- silicon dioxide (SiO2) in C2/c, no. 15: PBE0 ΔE_f -2.88 eV/atom; vs measured: SiO2 (low-temperature quartz, P3121): formation enthalpy -911.5 kJ/mol (298 K)
- Sc4Si3Se in Cmcm: DFT-r2SCAN ΔE_f -1.12 eV/atom
- CdHgMg2S4 in I-42m, no. 121: DFT-HSE06 ΔE_f -1.04 eV/atom
- TiMgN2 in Fd-3m, no. 227: DFT-r2SCAN ΔE_f -1.58 eV/atom
- Ta4CaO11 in P6322, no. 182: r2SCAN+U ΔE_f -3.32 eV/atom
- SnBe9Cu2Te12 in P-42m, no. 111: DFT-r2SCAN ΔE_f -0.37 eV/atom
- Rh2RuLaSi2 in Imma, no. 74: DFT (LDA) ΔE_f -0.96 eV/atom
- ZnTiO3 in P1: r2SCANh ΔE_f -2.66 eV/atom; vs measured: ZnTiO3 (R-3): formation enthalpy -309.1 kcal/mol (298 K)
- schafarzikite-type MgSb2O4: DFT-r2SCAN ΔE_f -1.91 eV/atom
- Nb3TiHf2O9N3 in P21, no. 4: DFT-HSE06 ΔE_f -2.60 eV/atom
- RuP4 in P21/c: DFT-r2SCAN ΔE_f -0.52 eV/atom
- AuBiPbS3 in R3m, no. 160: rev-vdW-DF2 ΔE_f -0.33 eV/atom